Calculated properties

r2SCAN run on amorphous InGaZnO4, Ga atom (bonded to 5 O; 2.10 Å from the defect) at an O vacancy (charge +2; the missing O was bonded to 3 In and 1 Ga; nearest metals Ga at 2.1 Å, In at 2.3 Å, In at 2.4 Å, In at 2.5 Å and Zn at 3.1 Å) (remark: such values missed their lab check; a learned potential made the glass; includes a lasting rearrangement of the glass) finished: ⁷¹Ga C_Q = 22.9 MHz, EFG asymmetry parameter η = 0.31